compound; theory; remark; standard deviation over sites of the transition level (+1/-1) [eV]; standard deviation over sites of the transition level (+1/-1, after any downhill hop at each charge) [eV]
interstitial H in a-InGaZnO₄ cooled at a rate of 270 K ps⁻¹; r2SCAN; "a learned potential made the glass; not checked against measurements; the RPA puts such levels lower in energy; some of its traps are shallow in r2SCAN, and may ionise in a larger cell"; 0.21; 0.20